Computed values

Within r2SCAN+U, monoclinic MnNaRb2O4 in P2_1/m, #11 is found to have an energy above hull of 0.0 meV/atom and a density of 3.75 g/cm³.